DFT results

* LiAlV4O6 in C2/m, transition: Néel: PBE+U linear response Curie-Weiss temperature by linear response -1395 K
* Ba2VO4 in I4/mmm, transition: Néel: r2SCAN linear response Curie-Weiss temperature by linear response -198 K, magnon bandwidth by linear response 121 meV, magnon speed by linear response 52.3 km/s
* KMn4Sb3 in P4/mmm, transition: Néel: r2SCAN linear response Curie-Weiss temperature by linear response -1682 K, magnon bandwidth by linear response 95 meV
* Li2CrF4 in C2/m, transition: Néel: r2SCAN linear response Curie-Weiss temperature by linear response -558 K, magnon bandwidth by linear response 122 meV, magnon speed by linear response 56.2 km/s
* FeV2Se4 in I41md, transition: Curie: PBE linear response Curie-Weiss temperature by linear response -379 K, magnon bandwidth by linear response 147 meV
* RuVO2F6 in Pc, transition: Néel: r2SCAN linear response Curie-Weiss temperature by linear response -607 K
* RaV2F6 in P63/mmc, transition: Néel: r2SCAN linear response Curie-Weiss temperature by linear response -789 K, magnon bandwidth by linear response 102 meV, magnon speed by linear response 36.7 km/s
* η-manganese(II) nitride, transition: Néel: PBE linear response Curie-Weiss temperature by linear response -965 K, magnon bandwidth by linear response 316 meV, magnon speed by linear response 60.3 km/s [experiment: Curie-Weiss temperature = -1070 K]